Calculated properties

Within r2SCAN on HSE06 geometries, Ir on Al's site in wurtzite AlN (space group P63mc) (charge -1, spin 3/2, about C3v symmetry, nucleus: Al with 4 N at 1.88 to 1.90 Å, 5.3 Å from the atom with the most spin, mean of 6 alike) is found to have a quadrupole coupling eQVzz/h of ²⁷Al of 1.82 MHz and a net spin on the atom (in its Voronoi cell) of 0.001 electrons.
The complex formed by an aluminum-site vacancy and a hafnium atom occupying an aluminum lattice site in alpha-alumina (space group R3̄c) (charge 0, spin 1, about C1 symmetry, nucleus: Al with 6 O at 1.84 to 1.99 Å, 3.38 Å from the atom with the most spin) was studied in PBEsol on HSE06 geometries, where its quadrupole coupling eQVzz/h of ²⁷Al equals -1.83 MHz and its net spin on the atom (in its Voronoi cell) equals -0.003 electrons.